At the optB88-vdW level, a neutral Te interstitial in Pb3SeTe2 (space group P-1) (24-atom cell, from the pure elements) (remark: doubtful: it includes the strain energy of another functional's geometry) shows a ΔEf of 2.7 eV.
According to r2SCAN meta-GGA, neutral V(Sc) (12-fold site) in Sc6RuP2 (space group P31m, #157) (27 atoms per supercell, pure elements as reference) has a ΔEf of 1.5 eV.
According to r2SCAN+D3(BJ), neutral O(i) in ordered WS1.5Se0.5 (space group Imm2, #44) (24 atoms per supercell, pure elements as reference) has a ΔEf of -0.1 eV.
At the DFT-LDA level, neutral B(i) in VGe2 (space group I4/mmm, #139) (V-rich case, periodic cell with 27 atoms) (remark: doubtful: it includes the strain energy of another functional's geometry) shows a ΔEf of 0.7 eV.
At the PET-OMat-S (machine-learned potential) level, neutral Al(i) in Ga3Al3As4Sb2 (space group Pmm2, #25) (24 atoms per supercell, pure elements as reference) shows a ΔEf of 2.1 eV.
At the PET-OMat-S (machine-learned potential) level, neutral N(i) in MnIr2Co (space group P4/mmm, #123) (32 atoms per supercell, pure elements as reference) shows a ΔEf of 1.3 eV.
According to HSE06 hybrid DFT, a neutral Ti-on-Zr antisite in ZrTi3Fe4 (space group P4/mmm) (32-atom cell, from the pure elements) (remark: doubtful: it includes the strain energy of another functional's geometry) has a ΔEf of -0.7 eV.
At the HSE06 hybrid DFT level, neutral O(i) in CaMgNiGe2 (space group I-4m2, #119) (25 atoms per supercell, pure elements as reference) (remark: doubtful: it includes the strain energy of another functional's geometry) shows a ΔEf of -2.0 eV.
According to vdW-DF-cx, neutral O(i) in Ru6IrAg (space group P4/mmm, #123) (32 atoms per supercell, pure elements as reference) (remark: doubtful: it includes the strain energy of another functional's geometry) has a ΔEf of -0.4 eV.
At the r2SCAN+rVV10 level, a neutral N interstitial in VPt2Pd (space group P4/mmm) (32-atom cell, from the pure elements) shows a ΔEf of 1.7 eV.
According to r2SCAN meta-GGA, neutral V(Ga) in Sr2AgGa (space group P4/mmm, #123) (32 atoms per supercell, pure elements as reference) has a ΔEf of 0.7 eV.
At the r2SCAN meta-GGA level, neutral V(Y) in Y3Ir2In4 (space group P-6, #174) (27 atoms per supercell, pure elements as reference) shows a ΔEf of 3.6 eV.